Computed values

LC-ωPBE-D3(BJ)/SMD//B3LYP-D4 gives HF attack on a Ge(OH)$_{3}$-OSiH$_{3}$ cluster representing oxidized SiGe with Ge–O bond rupture in aqueous medium (associative attack at 1 molar etchant, with 2 more water molecules included explicitly) (remark: this method missed its lab check; in ωB97M-V/SMD it lies below a neighboring minimum, so is no barrier from that side) a Gibbs free energy change from the isolated reactants to the second transition state (hydrogen transfer) at 25 °C of 27.0 kJ mol⁻¹.

ωB97M-V/C-PCM//B3LYP-D4 predicts that the aqueous cleavage of the Si-Si bond of SiH2(SiH3)-SiH3 (a cluster model of silicon) by OH⁻ (no further explicit waters, etchant at 1 mol/L, associative path) (remark: this method missed its lab check; no saddle was found, so a constrained structure stands in for it; with so few waters the separated reactants lie too high, so the etchant seems too reactive) has a Gibbs free energy of TS2 (Si–Si bond cleavage) relative to the separated reactants at 25 °C of -37.6 kJ mol⁻¹.

ωB97M-V/SMD//B3LYP-D4 gives the aqueous cleavage of the Si-O bond of Si(OH)3-OC(O)CH3 (a cluster model of deposited SiO2) by water (associative mechanism, in pure water, 3 extra water molecules treated explicitly) (remark: this method missed its lab check; no saddle was found, so a constrained structure stands in for it) a ΔG‡ of the second TS (Si–O scission with H transfer, 25 °C) measured from the separated reactants of 46.6 kJ mol⁻¹.

PBE0-D3(BJ)/SMD//B3LYP-D4 predicts that the aqueous cleavage of the Si-O bond of Si(CH3)(OH)2-OSi(OH)3 (a cluster model of a low-k organosilicate) by two HF (3 further explicit waters, etchant at 1 mol/L, its parts already together, associative path) (remark: this method missed its lab check; in ωB97M-V/SMD it lies below a neighboring minimum, so is no barrier from that side) has a free energy at 25 °C of the transition state TS2 for Si–O cleavage with 2-fold H transfer relative to the reactants at infinite separation of 52.2 kJ mol⁻¹.